1. β2 phase of the otherwise clean GaAs(001)-(2×4) surface, reaction H* → H(g) (desorption of a radical) at a surface Ga atom at the trench's edge, adjacent to a bare arsenic site, in-plane cell area 2.55 nm²: HSE06-D3(BJ)//r2SCAN+rVV10 (remark: not checked against measurements) ΔE$_{des}$ 1.74 eV
2. C interstitial near the SiO$_2$/4H-SiC(1$\bar{1}$00) interface, 0.9 Å into the 4H-SiC from interface 1, bonded to 3 C at charge +2, bonded to 3 C + 1 Si at charge -4: HSE06 (remark: one site in one model; a metastable level; includes a wider rearrangement of the stack; the defect moves or rebonds away from this site; this method missed its lab check) ε$_{vert}$(0 → -1) − E$_{VBM}$ of 4H-SiC 3.44 eV, E(q = -1, geometry of q = 0) − E(q = -1, relaxed geometry) 0.51 eV, ε$_{vert}$(-1 → 0) − E$_{VBM}$ of 4H-SiC 2.40 eV, E(q = 0, geometry of q = -1) − E(q = 0, relaxed geometry) 0.54 eV, mass-weighted distortion ΔQ (0/-1) 1.5 amu^½ Å
3. grain-boundary S in fcc Rh, S11 (113)[1$\bar{1}$0] symmetric tilt boundary, most stable solute configuration, Γ = 1/0.84 atoms/nm²: r2SCAN shortest S-Rh distance from the solute 2.18 angstrom, Bader charge of the S solute -0.31 e, atomic volume of the S solute (Voronoi) 9.9 Å³
4. loss of I⁻ from AlF$_2$I on gas-phase electron attachment to leave neutral AlF$_2$: CCSD(T)//ωB97X-D3(BJ) (remark: not checked against measurements) thermodynamic threshold energy at 0 K 0.51 eV
5. amorphous Al2O3 with 7.2 OH per nm², reaction MoCl5 → MoCl4* + Cl* at a full inhibitor layer of benzenethiol (bound by PhSH + OH* → C6H5S* + H2O; 2.7 per nm²), less one molecule per cell,, 1.11 nm² cell: HSE06-D3(BJ)//r2SCAN+rVV10 (remark: not checked against measurements; its electronic state is in doubt; one patch of a glass that a learned potential made; the slab has a lower form) ΔE$_{TS}$ (vs. separated reactants) -1.00 eV, activation energy E$_a$ referenced to the adsorbed state 0.85 eV, change in transition-state energy on inhibition, inhibited minus uninhibited, most favourable site on each surface 0.96 eV, ΔE$_{rxn}$ (separated reactants → adsorbed products) -1.38 eV
6. Al$_{0.67}$Sc$_{0.33}$N in the flat-layer P6_3/mmc-type hexagonal structure (planarity imposed), 2.08% of cation sites occupied by Y, fully relaxed, single Al$_{31}$Sc$_{16}$YN$_{48}$ SQS: HSE06 on r2SCAN+rVV10 geometries (remark: not checked against measurements) ΔE$_v$ relative to wurtzite (anion alignment) 1.29 eV, ΔE$_c$ relative to wurtzite (anion-aligned) -0.68 eV
7. pristine TiN(100), reaction Mo(MeCp)(CO)2(NO) → O* + C8H7MoNO2* (Mo(MeCp)(CO)2(NO) = dicarbonyl(methylcyclopentadienyl)(nitrosyl)molybdenum) at a full inhibitor layer of acetylacetone (enol) (bound by Hacac → C5H7O2* + ½ H2; 3.4 per nm²), less one molecule per cell,, lateral cell area 1.78 nm², under 10 Pa of gas: transition-state theory on r2SCAN+rVV10 (remark: not checked against measurements; from a constrained structure, not a true saddle; the rate leaves out the wait in a deeper state, so may be far too fast; the top may be a constrained point on the way into the layer; with estimated vibrations) Arrhenius parameter E$_a$ for the rate constant from the adsorbed state at 250 °C 0.43 eV, log10 of the prefactor of the reaction from the adsorbed state in s⁻¹ at 250 °C 11.1, log10 k$_{fwd}$ (k$_{fwd}$ in s⁻¹, adsorbed reactant) at 250 °C 7.0, log10(k_−1/s⁻¹) for the reverse step at 250 °C -17.3, log10 of the reactive sticking coefficient at 250 °C -6.3
8. amorphous Si$_3$N$_4$ surface with 4.3 NH$_2$ nm⁻² and 4.3 NH nm⁻², reaction [C5HF6O2]* + HfCp(NMe2)3 → NMe2* + [C5HF6O2]Hf(C5H5)(NMe2)2 (HfCp(NMe2)3 = (cyclopentadienyl)tris(dimethylamido)hafnium) at a full inhibitor layer of hexafluoroacetylacetone (enol) (bound by Hhfac + NH2* → C5HO2F6* + NH3; 1.7 per nm²), less one molecule per cell,, lateral cell area 1.16 nm², under 10 Pa of gas: transition-state theory on HSE06-D3(BJ)//r2SCAN+rVV10 (remark: not checked against measurements; a higher saddle may lie on the way; from a constrained structure, not a true saddle; its edge-sharing tetrahedra may be unusually reactive; one patch of a glass that a learned potential made; other bonds change too; the slab has a lower form; with estimated vibrations) log10 k$_{fwd}$ (k$_{fwd}$ in s⁻¹, adsorbed reactant) at 250 °C -11.6
9. single Ru adatom on one pseudomorphic layer of Pd grown on Cu(111): r2SCAN+rVV10 (remark: not checked against measurements; a lower site may have been missed; the adatom is metastable, as it's lower once it enters or rearranges the surface; it may sink or react before it hops; the adatom is partly embedded, or the surface buckles under it; the added element's arrangement is assumed) ΔE$_{hop}$, easy direction 0.230 eV, activation energy for adatom exchange with a surface atom 0.654 eV
10. isolated Mo atom on defective free-standing ML 1H-MoS$_2$ (one V_S, upper S sublayer): r2SCAN+rVV10 (remark: this method missed its lab check) binding energy at the most stable site, relative to the free atom (positive = bound) 3.69 eV, E$_{TS}$ (through-sheet penetration, free atom = 0) 0.04 eV, energy at the most stable site relative to bulk Mo 2.30 eV, energy of the penetration transition state referenced to bulk Mo 6.03 eV, relative energy of the deepest site (zero: adatom on pristine sheet) -2.51 eV, energy at the top of the pass-through path measured from the adatom state on the pristine monolayer 1.22 eV
11. ZnGaInO$_4$ [P2/m], P replacing O (PO), Ga and Zn ordered in rows, charge +2, spin 1/2, on the O site with 2 Ga and 2 Zn at a mean 2.03 Å, about C1 symmetry, nucleus: O with 1 P at 1.61 Å and 1 In at 2.20 Å, 1.61 Å from the atom with the most spin: DD-PBE0 on HSE06 geometries (remark: this charge is never the stable one) a$_{iso}$(¹⁷O) -22.3 MHz, ¹⁷O axial hyperfine parameter b with A∥ = a + 2b -19.4 MHz, net spin within the atom's Voronoi cell 0.110 electrons
12. reaction Ru(tmm)* → Ru(CH2C(CH)CH2)* + H* on Al-terminated RuAl(100), tmm: trimethylenemethane: optB88-vdW//rev-vdW-DF2 (remark: this method puts whole depositions too far uphill) Δ$_r$E for separately adsorbed species 0.59 eV
13. diamond cubic Si [Fd-3m], Zn on Si's site next to interstitial O, in its lowest form at each charge: HSE06 (remark: a charge isn't stable at this strain) change in charged-state formation energy at E$_F$ = VBM, q = -1, hydrostatic ΔV/V = -1.5% 123 meV, E$_f$(ε) − E$_f$(0) for charge state q = -1 with E$_F$ at the VBM, biaxial strain ε = -2% in the (001) plane, most favorable orientation -16 meV, formation energy at -1% strain under [110] uniaxial stress relative to the unstrained crystal, charge state -1, energetically most favourable orientation, Fermi level at the valence band maximum -77 meV
14. am-SiO$_2$ with a surface OH concentration of 4.1 per nm², N atom (bonded to 3 C; one of 2 alike) of intact adsorbed 1,3-dimethylimidazol-2-ylidene, θ = 0.69 nm⁻²: r2SCAN ΔSCF on r2SCAN+rVV10 geometries (remark: not checked against measurements; one small patch, and a learned potential made the glass; the surface is metastable, as it has a lower form; at best metastable, as a reacted form is lower) core-level N 1s binding-energy shift (relative to N bonded to 3 C in gaseous IMe) 1.40 eV, initial-state part of the N 1s shift (relative to N bonded to 3 C in gaseous IMe) 2.16 eV, final-state (screening) part of the N 1s shift (relative to N bonded to 3 C in gaseous IMe) -0.76 eV
15. reaction Al(N(CH3)2)(CH3)2* → Al(N(CH3)2)(CH3)* + CH3* on Al-terminated γ-TiAl(110): harmonic transition-state theory on optB88-vdW//rev-vdW-DF2 (remark: the same calculation in rev-vdW-DF2 missed its lab check on barriers; no saddle was found on the path) log₁₀(k_−1/s⁻¹), reverse step, per site with θ = 1 for each reacting adsorbate, T = 300 °C 10.4, log10 of the fraction of gas-phase collisions with the surface that lead to reaction at 300 °C 0.0
16. gas-phase dissociative electron attachment e⁻ + Co(MeCp)(CO)2 → Co(MeCp)(CO)⁻ + CO: PBE0-D3(BJ)//ωB97X-D3(BJ) (remark: not checked against measurements; the double hybrid and the other functionals disagree) thermodynamic threshold energy at 0 K 0.63 eV
17. amorphous WO$_3$ with 4.1 × 10¹⁴ OH/cm² (model of W native oxide), reaction O-H* + MoF6 → O-MoF5* + HF, cell footprint 1.46 nm²: r2SCAN+rVV10 (remark: not checked against measurements; one patch of a glass that a learned potential made) ΔE, separated reactants → separated products -0.31 eV
18. gaseous MoO2Cl(NEt2), name: chloro(diethylamido)dioxomolybdenum: binary-encounter-Bethe (BEB) theory on Hartree-Fock orbitals with an ωB97M-V threshold (remark: not checked against measurements; Hartree-Fock's electronic state may differ from DFT's) electron-impact TICS at 10 eV 0.0719 Å², electron-impact TICS at 12 eV 0.326 Å², electron-impact TICS at 15 eV 1.38 Å², electron-impact TICS at 20 eV 5.53 Å², electron-impact TICS at 30 eV 12.3 Å², electron-impact TICS at 50 eV 18.6 Å²
19. TiO$_2$ (anatase, 8 f.u.) with Ca on 1 of the Ti sites and 2 H in interstitial positions, energetically preferred among sampled configurations, mechanically free, P1 structure, axes a ≤ b of the anatase parent cell: PBEsol on r2SCAN+rVV10 geometries (remark: not checked against measurements) mean O Born charge Z* parallel to a -2.91 e, avg. O Born effective charge (BEC, bb component) -2.79 e, average Born effective charge of O along the c axis -2.57 e, mean H Born charge Z* parallel to a 0.68 e, avg. H Born effective charge (BEC, bb component) 0.59 e, average Born effective charge of H along the c axis 0.31 e
20. bond scission in CCHCHCHC* to give CHCHCHC* and a carbon adatom on Ru(0001) with a pre-existing oxygen adlayer of 9.8 atoms per nm², 1.02 nm² of surface per periodic cell: harmonic transition-state theory on r2SCAN+rVV10//rev-vdW-DF2 (remark: the same calculation in rev-vdW-DF2 missed its lab check on clean surfaces' barriers; the barrier may be too low, as DFT didn't follow the whole path) decadic logarithm of the forward rate coefficient in s⁻¹ at 200 °C -14.5, decadic logarithm of the forward rate coefficient in s⁻¹ at 300 °C -9.8, decadic logarithm of the forward rate coefficient in s⁻¹ at 400 °C -6.5, log₁₀(k_−1/s⁻¹), reverse step, per site with θ = 1 for each reacting adsorbate, T = 300 °C 2.8
21. a-GaZnO (Ga:Zn = 1:2), Ga atom (bonded to 4 O; 3.76 Å from the defect) at an O vacancy holding one H (charge -1; as H on metal; the missing O was bonded to 2 Ga and 1 Zn; nearest metals Ga at 1.6 Å, Ga at 1.7 Å, Zn at 2.1 Å, Zn at 2.6 Å and Zn at 3.5 Å): HSE06 on r2SCAN geometries (remark: such values missed their lab check; a learned potential made the glass; metals trap two of the electrons, and in HSE06 such forms are almost never as stable as charge +1; the sign means little, as η is near 1) NQCC C_Q for Ga-71 17.4 MHz
22. gas-phase reaction Sn(dmap)2 + H2O → Sn(OH)(dmap) + Hdmap, dmap: 1-dimethylamino-2-propoxo: ωB97M-V//PBE0-D3(BJ) (remark: not checked against measurements; the saddle lies below the separated products; the barrier from the reactants' complex may be much higher) H$_{TS}$ − ΣH(separated reactants) at 298 K, one step 33.9 kJ mol⁻¹, apparent Gibbs free energy barrier of the single step at 298 K and 1 bar, relative to infinitely separated reactants 80 kJ mol⁻¹, apparent Gibbs free energy barrier of the single step at 500 K and 1 bar, relative to infinitely separated reactants 112 kJ mol⁻¹, apparent Gibbs free energy barrier of the single step at 700 K and 1 bar, relative to infinitely separated reactants 144 kJ mol⁻¹
23. a free-standing (-111) film of 3 cation layers cut from monoclinic (P21/c) Hf0.5Zr0.5O2, Hf and Zr in alternate planes, bare: LDA on r2SCAN+rVV10 geometries (remark: not checked against measurements) surface formation energy (mean of both faces) 1.3 J/m², energy difference E − E$_m$ (m: bulk monoclinic P21/c phase) 614.6 meV per cation, magnitude of the vacuum-level offset between the two faces 0.02 eV
24. a Ge dangling bond (backed by two Ge and one Si) near the interface of SiO2 on relaxed Si0.25Ge0.75(001), 0.5 Å into the Si0.25Ge0.75 from interface 2: HISS (remark: one site in one model; the same calculation in HSE06 failed its lab check on Si and SiC) 0/-1 CTL relative to the Si$_{0.25}$Ge$_{0.75}$ VBM 0.30 eV